Calculated properties

| Crystal | Case | Method | Remark | Result |
|---|---|---|---|---|
| TiN(100) (clean surface) | reaction [C5H7O2]* + Ru(EtCp)(NC4H4) → EtCp* + [C5H7O2]Ru(NC4H4)* (Ru(EtCp)(NC4H4) = (ethylcyclopentadienyl)(pyrrolyl)ruthenium) at a full inhibitor layer of acetylacetone (enol) (bound by Hacac → C5H7O2* + ½ H2; 3.4 per nm²), 1.78 nm² cell, gas at 10 Pa | transition-state theory on r2SCAN+rVV10 | not checked against measurements; from a constrained structure, not a true saddle; its electronic state is in doubt; the final products' energy is unknown; with estimated vibrations | log10(r_net / s⁻¹) per site at 150 °C, competing reactions neglected -75.2; log10(r_net / s⁻¹) per site at 250 °C, competing reactions neglected -61.0; log10(r_net / s⁻¹) per site at 350 °C, competing reactions neglected -51.4 |
| amorphous HfO2 with a surface F density of 6.7 nm⁻² | reaction MoOCl4 → MoOCl3* + Cl* (with one of the surface's O pulled off it and onto the Mo in the product's settled form), 1.19 nm² cell, gas at 10 Pa | transition-state theory on optB88-vdW//r2SCAN+rVV10 | r2SCAN+rVV10 missed its lab check on sticking probabilities; a lower path may exist; an unconfirmed saddle; one patch of a glass that a learned potential made; the product can fall back, so it assumes a further step that takes 1 s; the slab has a lower form; with estimated vibrations | log10(r_net / s⁻¹) per site at 150 °C, competing reactions neglected 1.6; log10(r_net / s⁻¹) per site at 250 °C, competing reactions neglected 2.9; log10(r_net / s⁻¹) per site at 350 °C, competing reactions neglected 0.9; log10(r_net / s⁻¹) per site at 450 °C, competing reactions neglected -1.0 |
| pristine W(110) | reaction Hf(NMe2)4 → C8H23HfN4* + H* (by C-H scission; Hf(NMe2)4 = tetrakis(dimethylamido)hafnium) at a full inhibitor layer of dichlorodimethylsilane (bound by SiMe2Cl2 → SiC2H6* + 2 Cl*; 2.0 per nm²), less one molecule per cell,, 1.48 nm² cell, gas at 10 Pa | transition-state theory on optB88-vdW//r2SCAN+rVV10 | not checked against measurements; assumes that the H is carried off; with estimated vibrations | log10(r_net / s⁻¹) per site at 150 °C, competing reactions neglected 3.1; log10(r_net / s⁻¹) per site at 250 °C, competing reactions neglected 1.2; log10(r_net / s⁻¹) per site at 350 °C, competing reactions neglected 0.0 |
| pristine Ru(0001) | reaction [C3H4F3S]* + Ru(EtCp)2 → EtCp* + [C3H4F3S]Ru(EtCp) (Ru(EtCp)2 = bis(ethylcyclopentadienyl)ruthenium) at a full inhibitor layer of CF3C2H4SH (bound by CF3C2H4SH → C3H4SF3* + ½ H2; 5.7 per nm²), 1.57 nm² cell, gas at 10 Pa | transition-state theory on r2SCAN+rVV10 | not checked against measurements; an inhibitor lifts off the surface, over an unknown barrier; from a constrained structure, not a true saddle; includes a rearrangement of the surface; its electronic state is in doubt; the final products' energy is unknown; the top may be a constrained point on the way into the layer; with estimated vibrations | log10(r_net / s⁻¹) per site at 150 °C, competing reactions neglected -77.6; log10(r_net / s⁻¹) per site at 250 °C, competing reactions neglected -63.1; log10(r_net / s⁻¹) per site at 350 °C, competing reactions neglected -53.2 |
| bare Cu(111) | reaction [C2H3O2]* + CoCp(CO)2 → [C2H3O2]Co(C5H5)(CO)* + CO (CoCp(CO)2 = dicarbonyl(cyclopentadienyl)cobalt) at a full inhibitor layer of acetic acid (bound by AcOH → C2H3O2* + ½ H2; 6.7 per nm²), 1.48 nm² cell, gas at 10 Pa | transition-state theory on rev-vdW-DF2//r2SCAN+rVV10 | not checked against measurements; its electronic state is in doubt; with estimated vibrations | log10(r_net / s⁻¹) per site at 150 °C, competing reactions neglected -18.0; log10(r_net / s⁻¹) per site at 250 °C, competing reactions neglected -14.7; log10(r_net / s⁻¹) per site at 350 °C, competing reactions neglected -12.4 |
| amorphous SiO2 with a surface F density of 4.1 nm⁻² | reaction F* + Hf(MeCp)2Me(OMe) → Me* + Hf(MeCp)2F(OMe) (Hf(MeCp)2Me(OMe) = methoxo(methyl)bis(methylcyclopentadienyl)hafnium), 1.45 nm² cell, gas at 10 Pa | transition-state theory on r2SCAN+rVV10 | this method missed its lab check on sticking probabilities; a lower path may exist; one patch of a glass that a learned potential made; the adsorbed molecule has a nearly broken bond; the slab has a lower form; with estimated vibrations | log10(r_net / s⁻¹) per site at 150 °C, competing reactions neglected -10.4; log10(r_net / s⁻¹) per site at 250 °C, competing reactions neglected -9.3; log10(r_net / s⁻¹) per site at 350 °C, competing reactions neglected -8.5; log10(r_net / s⁻¹) per site at 450 °C, competing reactions neglected -7.9 |